Simulation summary

When MoCu₅ in P6̄2m (in the MoPd₅ lattice) is calculated with r²SCAN, the compression modulus is 52 GPa.